DFT results

PBE+D3(BJ) predicts that a 2D sheet of Ga2SeS (bilayer, parallel stacking, S over Se) has a lattice constant a of 3.676 Å, a mean distance to the nearest neighbour of 2.409 Å, a height between the outermost atoms of 13.17 Å and a spacing of the two layers' centres of 8.447 Å.